L12 Pd3La, neutral Pd self-interstitial, Pd-rich limit, 32-atom supercell by DFT (PBEsol) -> formation energy 0.27 eV